DFT results

crystal  case  theory  remark  ΔE_sol (free gas → lowest-energy site, negative if exothermic, median over 5 cells) [eV]
amorphous-phase GeO2  one H2O molecule  rev-vdW-DF2 on r2SCAN+rVV10 geometries  not checked against measurements; a learned potential made the glass  -0.81